Calculations on a Mo-for-Al substitution in ordered Ga$_{0.5}$Al$_{0.5}$Sb in #115 (an ordered alloy) with r2SCAN+rVV10 with HSE06 band edges yield a ZPL position for hole capture by a center of charge 0 of 0.67 eV, a lattice relaxation energy for hole capture by the 0 charge state of 0.18 eV, an average phonon energy ⟨ħω⟩ for hole trapping at a defect of charge 0 of 16 meV, a Huang–Rhys factor S (lower bound, hole capture, q = 0) of 10.7, a classical barrier for nonradiative hole capture in charge state 0 of 0.35 eV and a photoluminescence linewidth at 300 K for recombination of a valence-band hole with the defect in charge state 0 of 0.23 eV.

With r2SCAN meta-GGA, we obtain for an O vacancy near the interface of nitrided SiO2 on 4H-SiC(11-20) (2.6 Å into the amorphous SiO2 from interface 1, at a site bonded to 2 Si, Fermi level at the VBM of 4H-SiC, against O2 molecules) (remark: one site in one model; its rebonding leaves an atom further out short of a bond; not converged with the cell's size; not checked against measurements) a formation energy of the defect with charge q = +2 of 6.61 eV.

Calculations on Al(dmap)(CH3) adsorbed on Al-terminated NiAl(100) (dmap: 1-dimethylamino-2-propoxide) with RPBE//rev-vdW-DF2 (remark: the same calculation in rev-vdW-DF2 missed its lab check; some starts fell apart, so it may be short-lived) yield a formation energy (reference states: Al(s), CH$_4$(g), H$_2$O(g), NH$_3$(g), H$_2$(g)) of 4.41 eV.

Calculations on the recoil ejection of HfBr2 from the surface of amorphous HfO2 with 6.7 OH per nm², then modified (OH replaced by Br: 6.7 per nm²) (kick along the outward normal to the group HfBr2 as a whole, which has 2 Hf-O and 1 Hf-Br bonds to the surface and whose Hf lies 2.07 Å below the highest atom, 1.19 nm² cell at 0 K, one trajectory after a recoil of 11.31 eV, the departing fragment being the kicked atoms with any ligands that hung on them, less any that have broken away) with r2SCAN molecular dynamics (remark: may be off, as the trajectory didn't conserve energy well; a learned potential made the glass) yield an E$_{kin}$,n of the outgoing fragment at 23.04 fs of 9.58 eV, an E$_{kin}$,n of the outgoing fragment at 43.92 fs of 7.65 eV, an E$_{kin}$,n of the outgoing fragment at 67.82 fs of 7.19 eV, an E$_{kin}$,n of the outgoing fragment at 94.31 fs of 5.19 eV, an E$_{kin}$,n of the outgoing fragment at 124.06 fs of 4.30 eV and an E$_{kin}$,n of the outgoing fragment at 158.27 fs of 3.80 eV.

Calculations on Cl hopping between interstitial positions in ZrSi$_2$ in #63 (at rest Cl takes a site of Si and pushes that atom out, in the slowest direction, along [010]) with RPBE + harmonic transition-state theory on rescaled r2SCAN geometries and vibrations (remark: not checked against measurements; one saddle of the network is mostly a move of host atoms, with an assumed prefactor; most of the impurity would be trapped at vacancies, so a measured diffusivity would be lower; reaching this path from the most stable site may cost more) yield a base-10 logarithm of the diffusivity D (m²/s) at 100 °C of -38.1, a base-10 logarithm of the diffusivity D (m²/s) at 400 °C of -24.4, a base-10 logarithm of the diffusivity D (m²/s) at 800 °C of -18.0, an effective activation energy of diffusivity, −k$_B$ d(ln D)/d(1/T), at 400 °C of 2.28 eV and a log₁₀[D₀/(m² s⁻¹)] at 400 °C of -7.3.

With GGA-PBEsol, we obtain for a V adatom on Rh(110) (remark: the same calculation in r2SCAN+rVV10 missed its lab check on barriers; the adatom is metastable, as it's lower once it enters or rearranges the surface; functionals disagree on its spin) an adatom migration barrier for hopping in the most favourable direction of 0.145 eV and a second-lowest directional hopping barrier for surface diffusion of 1.390 eV.

With harmonic transition-state theory on r2SCAN+rVV10//rev-vdW-DF2, we obtain for the reaction of adsorbed Al(CH$_3$)$_2$ with adsorbed ZrBr$_4$ to adsorbed Al(CH$_3$)$_2$Br and adsorbed ZrBr$_3$ on Al-terminated D0₂₃-ZrAl$_3$(110) (remark: the same calculation in rev-vdW-DF2 missed its lab check on barriers) a log10 of the forward rate constant in s⁻¹ at 200 °C, per site at unit coverages of 4.9, a log10 of the forward rate constant in s⁻¹ at 300 °C, per site at unit coverages of 6.2, a log10 of the forward rate constant in s⁻¹ at 400 °C, per site at unit coverages of 7.1 and a log10 of the backward rate constant in site⁻¹ s⁻¹ at 300 °C and unit coverages of 9.6.

Calculations on the aqueous-phase oxidation of SiH(SiH$_3$)F-SiH$_3$ (a model cluster for silicon) by HO$_2$⁻ at the Si-Si bond (3 further explicit waters, etchant at 1 mol/L, an alternative to the lowest path found, multistep oxidation) with r2SCAN-D4/SMD//B3LYP-D4 (remark: this method missed its lab check; rough, as a constrained structure stands in for a saddle) yield an activation free energy at 25 °C (largest rise from the reactants or any earlier minimum) of 31.2 kJ mol⁻¹.

With r2SCAN+rVV10, we obtain for adatom–rest-atom Si(111)(2×2) dosed from the pristine state to 3.9 adsorbed HBr per nm² (1.53 nm² cell) (remark: a rebuilt layer, which a real surface needn't reach) a mean Bader charge per added hydrogen atom bonded to 1 Si of -0.65 e and a mean bonded H-Si interatomic distance, added H attached to 1 Si of 1.488 angstrom.

With GGA-PBEsol, we obtain for the band of the Ru-C stretch of CH bonded to two C and Ru (one mode per cell) at the reacting site before the step O-Ru(C5H5)* + HCOOH → O-Ru(O2CH)* + CpH (earlier: RuCp2 binds at O-H and loses Cp as CpH) on α-cristobalite SiO$_2$(101) with a single-silanol density of 4.9 nm⁻² (1.6 nm² cell) (remark: such values missed their lab check in r2SCAN+rVV10; less sure, as it couples to atoms that were held) a vibrational frequency in the harmonic approximation of 463 1/cm.

Calculations on the band of the antisymmetric deformation of CH3 bonded to Si (6 modes per cell) at the reacting site after the step N-H* + SiMe3(NMe2) → N-SiMe3* + HNMe2 on GaN(10$\bar{1}$0) surface with each top-layer Ga capped by one NH$_2$ and each top-layer N by one H (1.0 nm² cell) with r2SCAN+rVV10 (remark: the product may have lower forms) yield a harmonic wave number of the lowest-energy mode in the band of 1425 1/cm, a max. harmonic freq. in the band of 1454 1/cm, a harmonic vibrational frequency for an electric field normal to the surface of 1451 1/cm and a harmonic wavenumber for an electric field parallel to the surface of 1441 1/cm.

Calculations on polar o-ZrO$_2$ with 6.25% of the cations replaced by Sn ((111) film at -2% biaxial strain, one quasi-random Zr30Sn2O64 cell, lowest unconstrained path found for polarization reversal in 32 formula units) with r2SCAN+rVV10 yield a saddle-point volume per cation site of 33.28 Å³ and a computed electronic band gap (at the transition state) of 4.27 eV.

With r2SCAN with a full core hole, we obtain for an O atom (neighbours Zn at 2.08 Å (which has 4 O), In at 2.11 Å (4 O), In at 2.11 Å (5 O), In at 2.35 Å (6 O); 1.98 Å from the defect) at an O vacancy (charge +2; the missing O was bonded to 2 In and 2 Zn; nearest metals Zn at 2.1 Å, In at 2.3 Å, In at 2.3 Å, Zn at 2.4 Å and Zn at 3.5 Å) in amorphous indium gallium zinc oxide with an atomic ratio of In:Ga:Zn = 2:1:3 (1 eV broadening, energy scale calibrated to ZnO's measured peak) (remark: not checked against measurements; a learned potential made the glass) a peak absorption cross section at the oxygen K edge (1st peak out of 4) of 0.92 Mb, a X-ray absorption cross-section σ at the 2nd of 4 O K-edge peaks of 0.74 Mb, an O K-edge NEXAFS cross section at the 3rd of 4 maxima of 0.61 Mb and a photoabsorption cross-section σ at O K-edge peak 4 of 4 of 0.51 Mb.

Calculations on the reaction Al(C$_2$H$_5$)I* → AlI* + C$_2$H$_5$* on Al/Cu-terminated θ-CuAl$_2$(101) with rev-vdW-DF2 (remark: this method missed its lab check) yield an E$_a$ from the adsorbed reactant of 0.79 eV.

With HSE06 + one-dimensional multiphonon theory, we obtain for a vacant Ga site next to an Al-for-Zn substitution in InGaZnO$_4$ in #10 (with its cations ordered, net spin 1 μB at charge -1 and 0 μB at charge -2) (remark: one charge is never the lowest (negative U); the same atoms are lower as another defect; the carrier changes its orbital on the way; such values missed their lab check badly, and real capture can be far faster) a direct multiphonon electron capture cross-section at 300 K, charge state -1 of 9.1e-18 cm², a direct multiphonon electron capture cross-section at 150 K, charge state -1 of 2.6e-18 cm², a direct multiphonon electron capture cross-section at 450 K, charge state -1 of 1.5e-17 cm², a nonradiative electron capture coefficient at 300 K, direct multiphonon emission, for a center initially in charge state -1 of 2.1e-10 cm³/s and an activation energy of the electron capture cross-section near 300 K, charge state -1 of 0.04 eV.

Calculations on an Y-for-Si substitution in WSi$_2$ in #139 with PBEsol on r2SCAN geometries (remark: not checked against measurements; may not be converged with the cell's size) yield an Y impurity formation energy, referenced to bulk Y and bulk Si of 3.54 eV.